Ca1 Pt2 Y1 (#5)
functional: DFT-PBEsol
N(E) within ~0.4 eV of EF: 0.454 states/eV per atom

As1 Ga3 N2 (#36)
functional: DFT-PBEsol
E_f: -0.34 eV per atom

ordered In0.5Al0.25Ga0.25P0.5Sb0.5 (#8), -1.6% biaxial strain in the (010) plane
functional: DFT-HSE06
minimum optical phonon frequency ω_min at the Γ point (imaginary modes negative): 44.55 cm^-1

Al1 In1 S3 Se1 Zn1 (#1)
functional: DFT-r2SCAN
E_f: -0.99 eV per atom